DFT results

## Cu2Pd7Ca3 (#166)
r²SCAN results
EFG tensor eigenvalue Vzz for Cu: -4.53 ×10²¹ V/m²
quadrupole asymmetry parameter for copper: 0.00
magnitude of e²qQ/h at the Cu site: 24.1 MHz
highest zero-field quadrupole resonance frequency of the Cu nuclei: 12.1 MHz

## MgSn4Te5 (R-3m)
r²SCAN+rVV10 results
band center ε_5p − EF of occupied Te states: -3.41 eV

## C14H19ClO (#11)
r²SCAN+rVV10 results
V/N: 8.8 Å³/atom

## Ca2AuGe3 (Fmmm)
r²SCAN results
L* (CIELAB colour): 73
a* value: -4
CIELAB b* (+ yellow, − blue): -2
colour coordinate C* (CIELAB): 5

## RuTlCs2Cl6 (#225)
HSE results
calculated electronic band gap: 2.08 eV

## CuPd3Mn (#15)
r²SCAN results
average QTAIM atomic volume of Mn: 10.8 Å³
average QTAIM atomic volume of Pd: 16.3 Å³
average QTAIM atomic volume of Cu: 11.7 Å³

## Ag2Mg9Ba (#141)
r²SCAN results
⟨q_Bader⟩(Ba): 1.10 e
⟨q_Bader⟩(Mg): 0.79 e
⟨q_Bader⟩(Ag): -4.11 e

## Zn2InO2(PO4) (C2/c)
r²SCAN results
formation energy from the elements: -1.98 eV per atom